Al2Ga2InP3Sb2 (space group C2, #5) by PBEsol+D3(BJ) (remark: doubtful: it includes the strain energy of another functional's geometry) → energy of mixing from In3Al2P3Sb2 and Ga3Al2P3Sb2 in the Imm2 structure 2.853 meV/atom